1. AlCdSrF7 (P4mm): r²SCAN crystallographic density D_x 4.53 g cm⁻³, E_compound − E_competing phases 129 meV/atom, E_coh 4.72 eV atom⁻¹
2. ZnRu2Ba2Sb4 (Cmcm): r²SCAN crystallographic density D_x 7.34 g cm⁻³, E_compound − E_competing phases 127 meV/atom, E_coh 3.72 eV atom⁻¹, D(E_F) 0.49 per eV per atom
3. Gd2CuO4 (I4/mmm): r²SCAN+U crystallographic density D_x 8.20 g cm⁻³, E_compound − E_competing phases 8 meV/atom
4. Pa3N4 (I-43d): r²SCAN crystallographic density D_x 12.95 g cm⁻³, E_coh 7.07 eV atom⁻¹, D(E_F) 0.946 per eV per atom
5. Ta3MoS8 (Cm): r²SCAN+rVV10 crystallographic density D_x 6.47 g cm⁻³, E_compound − E_competing phases 7 meV/atom, E_coh 5.79 eV atom⁻¹, D(E_F) 0.23 per eV per atom
6. CuSe (P-3m1): r²SCAN+rVV10 crystallographic density D_x 6.10 g cm⁻³, E_coh 3.61 eV atom⁻¹, D(E_F) 0.51 per eV per atom; vs measured: CuSe (P63/mmc): cohesive energy = 603 kJ/mol, or 3.12 eV per atom (heats of formation); CuSe (klockmannite, P63/mmc): density = 6.128 g/cm³ (298 K, X-ray cell volume)
7. LaYNi2Te5 (P2/m): r²SCAN+rVV10 crystallographic density D_x 7.12 g cm⁻³, E_compound − E_competing phases 186 meV/atom, E_coh 4.33 eV atom⁻¹, D(E_F) 0.45 per eV per atom
8. zinc-blende Sn0.5Ge0.5: r²SCAN crystallographic density D_x 5.52 g cm⁻³, E_compound − E_competing phases 30 meV/atom, E_coh 3.54 eV atom⁻¹, D(E_F) 0.00 per eV per atom
9. FeRu3 (P-6m2): r²SCAN crystallographic density D_x 11.29 g cm⁻³, E_compound − E_competing phases 79 meV/atom, E_coh 5.81 eV atom⁻¹, D(E_F) 0.76 per eV per atom
10. W4YB (C2/m): r²SCAN crystallographic density D_x 14.17 g cm⁻³, E_compound − E_competing phases 60 meV/atom, E_coh 7.14 eV atom⁻¹, D(E_F) 0.44 per eV per atom
11. LiCo4CuSi2 (P4/mmm): r²SCAN crystallographic density D_x 7.35 g cm⁻³, E_compound − E_competing phases 79 meV/atom, E_coh 4.44 eV atom⁻¹, D(E_F) 0.46 per eV per atom
12. W26S53 (P1): r²SCAN+D4 crystallographic density D_x 7.14 g cm⁻³
13. Ga3Bi5 (Pmna): r²SCAN+rVV10 crystallographic density D_x 9.00 g cm⁻³, E_compound − E_competing phases 15 meV/atom, E_coh 2.71 eV atom⁻¹, D(E_F) 0.15 per eV per atom
14. hcp iron: r²SCAN crystallographic density D_x 7.62 g cm⁻³, E_compound − E_competing phases 168 meV/atom, E_coh 4.50 eV atom⁻¹, D(E_F) 1.04 per eV per atom; vs measured: density = 8.28 g/cm³ (ϵ (hcp), 300 K, high-pressure phase, extrapolated to zero pressure); Fe (bcc): cohesive energy = 417 kJ/mol (enthalpy of atomisation at 298 K)
15. Sn2Mo3Ti (P4/mmm): r²SCAN crystallographic density D_x 8.87 g cm⁻³, E_compound − E_competing phases 247 meV/atom, E_coh 4.56 eV atom⁻¹, D(E_F) 0.77 per eV per atom
16. WSn2O4 (P21/c): r²SCAN+rVV10 crystallographic density D_x 7.46 g cm⁻³, E_compound − E_competing phases 55 meV/atom, E_coh 5.54 eV atom⁻¹, D(E_F) 0.14 per eV per atom
17. TaSi (C2/m): r²SCAN crystallographic density D_x 11.07 g cm⁻³, E_compound − E_competing phases 317 meV/atom, E_coh 6.57 eV atom⁻¹, D(E_F) 0.41 per eV per atom
18. Mn6Cu3Ga (P4mm): r²SCAN crystallographic density D_x 7.23 g cm⁻³, E_compound − E_competing phases 39 meV/atom, E_coh 3.50 eV atom⁻¹, D(E_F) 0.25 per eV per atom
19. W2Ca2O7 (I41/a): r²SCAN+U crystallographic density D_x 6.67 g cm⁻³, E_compound − E_competing phases 99 meV/atom
20. ordered Mg0.5Zn0.5O (Pmc21): r²SCAN crystallographic density D_x 4.28 g cm⁻³, E_compound − E_competing phases 51 meV/atom, E_coh 4.47 eV atom⁻¹
21. Ni3VP3 (Pbca): r²SCAN+rVV10 crystallographic density D_x 6.21 g cm⁻³, E_compound − E_competing phases 56 meV/atom, E_coh 4.92 eV atom⁻¹, D(E_F) 0.32 per eV per atom
22. GaAuBaSe3 (P4cc): r²SCAN+rVV10 crystallographic density D_x 6.66 g cm⁻³, E_compound − E_competing phases 12 meV/atom, E_coh 4.01 eV atom⁻¹
23. Rh2SbTe6 (P-31m): r²SCAN+rVV10 crystallographic density D_x 7.68 g cm⁻³, E_compound − E_competing phases 43 meV/atom, E_coh 3.60 eV atom⁻¹, D(E_F) 0.52 per eV per atom
24. Y2Co2Ru (C2/c): r²SCAN crystallographic density D_x 7.03 g cm⁻³, E_compound − E_competing phases 32 meV/atom, E_coh 4.99 eV atom⁻¹, D(E_F) 0.67 per eV per atom